Simulation summary

InSbO4 (indium antimonate) in P2_1/c, no. 14 was studied in r²SCAN, where its shear modulus G equals 91 GPa and its modulus of elasticity equals 235 GPa.
Within r²SCAN, TiMnIr2 in Fm-3m is found to have a shear modulus G of 106 GPa and a modulus of elasticity of 277 GPa.